Calculated properties

rhombohedral Sr$_3$EuIrO$_6$ (R-3c) | r2SCAN shifted to the HSE06 gap | direct-transition absorption coefficient α(589 nm): 3.2 per μm
monoclinic AuC$_3$NH$_5$Cl (P2$_1$/m) | r2SCAN+rVV10 | size of the Au NMR quadrupolar coupling C$_Q$: 827 MHz | highest nuclear quadrupole resonance frequency of gold: 414 MHz
triclinic ZnInGaSeS$_3$ (P1) | r2SCAN | root mean square displacement (RMSD) of Ga along the crystallographic a axis at 298 K: 0.109 Å | square root of the b-axis mean-square displacement of Ga at 298 K: 0.108 Å | 298 K rms displacement ⟨u_c²⟩^(1/2) of gallium atoms: 0.098 Å | root mean square displacement (RMSD) of Se along the crystallographic a axis at 298 K: 0.105 Å | square root of the b-axis mean-square displacement of Se at 298 K: 0.100 Å | 298 K rms displacement ⟨u_c²⟩^(1/2) of selenium atoms: 0.110 Å
Au (111) on LiGaO$_2$ (100) | r2SCAN+rVV10 with HSE06 band edges | φ$_{Bn}$: 1.67 eV
Ti5Au2Si2 (Cmce), 197Au Mössbauer spectrum | r2SCAN | gold quadrupole splitting Δ: -2.42 mm/s | V$_{zz}$ at the Au nucleus: -20.2 ×10²¹ V/m² | gold electric field gradient (EFG) asymmetry parameter: 0.90
NbVMn (Imma) | r2SCAN with spin–orbit coupling | V orbital moment for magnetization along [1 0 −0.06]: -0.023 Bohr magnetons | V orbital moment for magnetization along [0.12 0 1]: -0.017 Bohr magnetons
Pt7Cu on AlGaAs2(001) | r2SCAN with HSE06 band edges (remark: this method failed its lab check) | φ$_{Bn}$: 0.99 eV | φ$_{Bp}$: 0.75 eV
MnSeS (R3m) | r2SCAN+rVV10 | 298 K rms displacement ⟨u_c²⟩^(1/2) of manganese atoms: 0.103 Å | square root of the mean-square displacement (MSD) of Mn along an axis normal to c at 298 K: 0.083 Å | 298 K rms displacement ⟨u_c²⟩^(1/2) of selenium atoms: 0.101 Å | square root of the mean-square displacement (MSD) of Se along an axis normal to c at 298 K: 0.089 Å | 298 K rms displacement ⟨u_c²⟩^(1/2) of sulfur atoms: 0.103 Å | square root of the mean-square displacement (MSD) of S along an axis normal to c at 298 K: 0.089 Å
Sc2(SeO3)3 (P63/m), at 300 K | r2SCAN | median MFP of heat-carrying phonons: 11 nm | thermal-conductivity-weighted median phonon lifetime: 5.9 ps
monoclinic Ag$_2$IrF$_8$ (C2/m) | r2SCAN+rVV10 | V$_{zz}$ at the Ag nucleus: -7.57 ×10²¹ V/m² | silver electric field gradient (EFG) asymmetry parameter: 0.38 | V$_{zz}$ at the Ir nucleus: 25.0 ×10²¹ V/m² | iridium electric field gradient (EFG) asymmetry parameter: 0.29 | size of the Ir NMR quadrupolar coupling C$_Q$: 493 MHz | highest nuclear quadrupole resonance frequency of iridium: 250 MHz
triclinic SrAlSi$_5$O$_2$N$_7$ (P1) | r2SCAN (remark: signs depend on the cell's orientation) | d13 coefficient for second-harmonic generation: -0.45 pm/V | d14 coefficient for second-harmonic generation: -0.01 pm/V | d11 coefficient for second-harmonic generation: 0.00 pm/V
scheelite-type ScVO4 (I41/a), Fe on Sc's site | r2SCAN with HSE06 band edges | number of unpaired electrons in the +3 charge state: 2